First-principles data

r²SCAN+rVV10 predicts that the reaction Si-C + HCl → Si-Cl + H-C of one molecule with one Si-C bond in a-SiCN:H with 39 at.% H (modeled as Si36N22C28H54) (in the activated complex, from one site chosen for its low-lying saddle point, scissile bond 1.92 Å, target Si with a first shell of 2 N and 2 C, leaving C with 1 H and 3 Si at 93°, 102° and 146° to the scissile bond) (remark: the glass is a bond-switching model; the highest of 2 saddles) has a Bader charge on Si at the site of attack of 2.78 e, a Bader charge q(C) of the leaving atom of -1.68 e, an AIM charge on the chlorine atom from the reactant molecule of -0.74 e and a Bader charge on the transferred H atom of 0.18 e. r²SCAN+rVV10 gives the reaction Si-CH3 + H2O → Si-OH + CH4 of one molecule with one Si-CH3 bond in a-SiC:H with 42 at.% H (modeled as Si40C44H60) (at one 1.88 Å bond picked as typical, with the attacked Si bonded to 4 C, and the leaving C to 3 H and 1 Si at angles of 106°, 108° and 120° to the bond, with the molecule beside it, before it reacts) (remark: the glass is a bond-switching model) a Bader charge on Si at the site of attack of 2.78 e, a Bader charge q(C) of the leaving atom of -0.75 e, an AIM charge on the oxygen atom from the reactant molecule of -1.24 e and a Bader charge on the transferred H atom of 0.61 e. r²SCAN+rVV10 predicts that the reaction Si-CH3 + H2O → Si-OH + CH4 of one molecule with one Si-CH3 bond in organosilicate glass (SiCOH) with CH3/Si = 2/3 (Si27C18O45H54 model) (reaction product from one 1.83 Å bond picked for low TS energy, with 3 O and 1 C on the attacked Si and 3 H and 1 Si on the leaving C, whose other bonds made 110°, 111° and 113° with the reacting bond) (remark: the glass is a bond-switching model) has a Bader charge on Si at the site of attack of 3.26 e and an AIM charge on the oxygen atom from the reactant molecule of -1.48 e. r²SCAN+rVV10 predicts that the reaction Si-C + H2 → Si-H + H-C of one molecule with one Si-C bond in amorphous Si40O40N18C10H14 cell representing SiOCN with 11 at.% H (at one 1.84 Å bond picked as typical, with the attacked Si bonded to 1 O, 2 N and 1 C, and the leaving C to 2 H and 2 Si at angles of 106°, 113° and 114° to the bond, in the product) (remark: the glass is a bond-switching model) has a Bader charge on Si at the site of attack of 3.04 e, a Bader charge q(C) of the leaving atom of -0.71 e, an atoms-in-molecules (AIM) net charge of the molecule's attacking hydrogen of -0.66 e and a Bader charge on the transferred H atom of 0.00 e. r²SCAN+rVV10 predicts that the reaction Si-O + NH3 → Si-NH2 + H-O of one molecule with one Si-O bond in bond-switching model of amorphous SiO2 at normal density (at the saddle point for breaking one 1.63 Å bond between the attacked Si (bonded to 4 O) and the leaving O (bonded to 2 Si, bond angle 133°), selected for its low transition state) (remark: the glass is a bond-switching model) has a Bader charge on Si at the site of attack of 3.22 e, a Bader charge q(O) of the leaving atom of -1.53 e, an AIM charge on the nitrogen atom from the reactant molecule of -1.54 e and a Bader charge on the transferred H atom of 0.58 e. r²SCAN+rVV10 gives the reaction Si-C + HCl → Si-Cl + H-C of one molecule with one Si-C bond in organosilicate glass (SiCOH) with 25% of the bridging O atoms replaced by CH2 (Si32C16O48H32 supercell) (at one 1.9 Å bond picked for a low product, with the attacked Si bonded to 1 O and 3 C, and the leaving C to 2 H and 2 Si at angles of 108°, 109° and 117° to the bond, with the molecule beside it, before it reacts) (remark: the glass is a bond-switching model) a Bader charge on Si at the site of attack of 2.92 e, a Bader charge q(C) of the leaving atom of -1.44 e, an AIM charge on the chlorine atom from the reactant molecule of -0.42 e and a Bader charge on the transferred H atom of 0.40 e. r²SCAN+rVV10 gives the reaction Si-H + H2S → Si-SH + H2 of one molecule with one Si-H bond in Si44N62H26 supercell representing amorphous SiN:H with 20 at% H (at one 1.48 Å bond picked as typical, with the attacked Si bonded to 1 H and 3 N, and the leaving H to 1 Si, in the product) (remark: the glass is a bond-switching model) a Bader charge on Si at the site of attack of 2.99 e and an AIM charge on the sulfur atom from the reactant molecule of -0.69 e.